{"compound": "Mo4C", "space_group": "P4/nmm", "method": "r²SCAN", "net spin moment [μB/atom]": 0.00}